First-principles data

At the r2SCAN+rVV10 level, Ag2HgGeSeS3 (space group Pmn21, no. 31) shows an area-averaged γ of the equilibrium crystal shape (ECS) of 0.37 J/m2 and a percentage area of the main crystallographic form in the equilibrium habit of 36 %.
At the r²SCAN level, CaZrNi2As2 (space group P-3m1) shows an area-averaged γ of the equilibrium crystal shape (ECS) of 1.252 J/m2, a percentage area of the main crystallographic form in the equilibrium habit of 33 %, a flatness of the equilibrium crystal habit of 1.07, an elongation of the Wulff shape of 1, a particle sphericity from the Wulff construction of 0.97 and a formation energy of a 5-nanometer particle of -0.798 eV atom⁻¹.
According to r²SCAN, RuNbO4 (space group Cmmm, no. 65) has an area-averaged γ of the equilibrium crystal shape (ECS) of 1.16 J/m2, a percentage area of the main crystallographic form in the equilibrium habit of 26 %, a flatness of the equilibrium crystal habit of 1.37, an elongation of the Wulff shape of 1, a particle sphericity from the Wulff construction of 0.92 and a formation energy of a 5-nanometer particle of -1.928 eV atom⁻¹.
According to vdW-DF3-opt2, Bi3InTe4 (space group R-3m, no. 166) has an area-averaged γ of the equilibrium crystal shape (ECS) of 0.33 J/m2, a percentage area of the main crystallographic form in the equilibrium habit of 42 %, a flatness of the equilibrium crystal habit of 1.99, an elongation of the Wulff shape of 1 and a formation energy of a 5-nanometer particle of -0.100 eV atom⁻¹.
According to r²SCAN, MoCrB2 (space group I41md) has an area-averaged γ of the equilibrium crystal shape (ECS) of 2.99 J/m2, a flatness of the equilibrium crystal habit of 1, an elongation of the Wulff shape of 1.01, a particle sphericity from the Wulff construction of 0.94 and a formation energy of a 5-nanometer particle of -0.220 eV atom⁻¹.
According to GGA-PBEsol, SrMg2Ag4 (space group I4/mmm, no. 139) has an area-averaged γ of the equilibrium crystal shape (ECS) of 0.853 J/m2, a percentage area of the main crystallographic form in the equilibrium habit of 43 %, a flatness of the equilibrium crystal habit of 1.04, an elongation of the Wulff shape of 1, a particle sphericity from the Wulff construction of 0.97 and a formation energy of a 5-nanometer particle of -0.108 eV atom⁻¹.
According to r2SCAN+rVV10, Sc4GeTe3 (space group Pm-3m, no. 221) has an area-averaged γ of the equilibrium crystal shape (ECS) of 0.584 J/m2, a percentage area of the main crystallographic form in the equilibrium habit of 100 %, a flatness of the equilibrium crystal habit of 1, an elongation of the Wulff shape of 1, a particle sphericity from the Wulff construction of 0.81 and a formation energy of a 5-nanometer particle of -1.084 eV atom⁻¹.
At the r²SCAN level, ScPtGe (space group Pnma) shows an area-averaged γ of the equilibrium crystal shape (ECS) of 1.45 J/m2, a percentage area of the main crystallographic form in the equilibrium habit of 35 %, a flatness of the equilibrium crystal habit of 1.18, an elongation of the Wulff shape of 1, a particle sphericity from the Wulff construction of 0.95 and a formation energy of a 5-nanometer particle of -0.950 eV atom⁻¹.
At the r²SCAN level, Mg4Zr (space group C2/m, no. 12) shows an area-averaged γ of the equilibrium crystal shape (ECS) of 0.96 J/m2, a percentage area of the main crystallographic form in the equilibrium habit of 21.7 %, a flatness of the equilibrium crystal habit of 1.11, an elongation of the Wulff shape of 1.08, a particle sphericity from the Wulff construction of 0.93 and a formation energy of a 5-nanometer particle of 0.171 eV atom⁻¹.
At the r²SCAN level, Y3GaO6 (space group Ia-3, no. 206) shows an area-averaged γ of the equilibrium crystal shape (ECS) of 0.771 J/m2, a flatness of the equilibrium crystal habit of 1, an elongation of the Wulff shape of 1 and a formation energy of a 5-nanometer particle of -3.213 eV atom⁻¹.
At the r²SCAN level, Ti2TaWB4 (space group Pmm2, no. 25) shows an area-averaged γ of the equilibrium crystal shape (ECS) of 3.462 J/m2, a percentage area of the main crystallographic form in the equilibrium habit of 37 %, a flatness of the equilibrium crystal habit of 1.02, an elongation of the Wulff shape of 1.02, a particle sphericity from the Wulff construction of 0.95 and a formation energy of a 5-nanometer particle of -0.582 eV atom⁻¹.
At the r2SCAN+rVV10 level, Sc5Ru (space group C2/m, no. 12) shows an area-averaged γ of the equilibrium crystal shape (ECS) of 1.45 J/m2, a percentage area of the main crystallographic form in the equilibrium habit of 15 %, a flatness of the equilibrium crystal habit of 1.15, an elongation of the Wulff shape of 1.12, a particle sphericity from the Wulff construction of 0.95 and a formation energy of a 5-nanometer particle of 0.038 eV atom⁻¹.
At the r²SCAN level, NbMoB (space group Cmcm, no. 63) (face: (0 1 0)) shows an area-averaged γ of the equilibrium crystal shape (ECS) of 2.84 J/m2, a percentage area of the main crystallographic form in the equilibrium habit of 38 %, a flatness of the equilibrium crystal habit of 1.02, an elongation of the Wulff shape of 1.06, a particle sphericity from the Wulff construction of 0.94 and a formation energy of a 5-nanometer particle of -0.127 eV atom⁻¹.
According to r²SCAN, Sc3Zr2In3 (space group P63/mcm) has an area-averaged γ of the equilibrium crystal shape (ECS) of 1.33 J/m2, a percentage area of the main crystallographic form in the equilibrium habit of 31 %, a flatness of the equilibrium crystal habit of 1.02, an elongation of the Wulff shape of 1, a particle sphericity from the Wulff construction of 0.97 and a formation energy of a 5-nanometer particle of -0.141 eV atom⁻¹.
At the r²SCAN level, CdZn2O3 (space group Cmc21, no. 36) shows an area-averaged γ of the equilibrium crystal shape (ECS) of 1.14 J/m2, a percentage area of the main crystallographic form in the equilibrium habit of 25 %, a flatness of the equilibrium crystal habit of 1.012 and a formation energy of a 5-nanometer particle of -1.365 eV atom⁻¹.
At the GGA-PBEsol level, SrIn2Bi2 (space group P63/mmc, no. 194) (remark: with most of the surface rearranged) shows an area-averaged γ of the equilibrium crystal shape (ECS) of 0.457 J/m2, a percentage area of the main crystallographic form in the equilibrium habit of 39 %, a flatness of the equilibrium crystal habit of 1, an elongation of the Wulff shape of 1.15, a particle sphericity from the Wulff construction of 0.95 and a formation energy of a 5-nanometer particle of -0.219 eV atom⁻¹.